crystal	space group	system	method	result
CuCo	P2/m, No. 10	(0 0 1) surface, 12.1 Å thick film	r2SCAN	density of electronic states g(E) within roughly 0.2 eV on either side of the Fermi level 0.495 states/eV per atom; spin polarization near the Fermi level -39.27 %; highest spin magnetic moment among all atomic sites 1.948 Bohr magnetons
NaLaO2	R-3m	(11-20) surface, 5.4 Å film	HSE06@PBE	calculated direct gap E$_{g}$,dir 3.111 eV
3R-NiAgO$_{2}$	R$\bar{3}$m, No. 166	neutral Ag monovacancy (VAg), 28-site supercell	PBE	mean outward NN displacement Δr around the defect 0.087 Å; maximum change in position of a host atom 0.087 Å
β-FeB	Pnma, No. 62	(0 1 0) surface, 8.8 Å thick film	PBE	surface energy γ 3.08 J/m²
Al$_{2}$Ga$_{2}$P$_{3}$N	I$\bar{4}$2m, No. 121	-	LDA	atomic volume 17.1 Å3/atom
CrSBr	Pmmn, No. 59	-	rVV10	atomic volume 22.5 Å3/atom
WThB$_{4}$	Cmmm, No. 65	(0 1 0) surface, 14.4 Å thick film	PBEsol	work function φ 3.15 eV
GeSi3O8	P-4	Ga substituting for Si (site 1 of 2), 1 in 6	PBE+D3	total spin moment per cell 1 Bohr magnetons; highest spin magnetic moment among all atomic sites 0.267 Bohr magnetons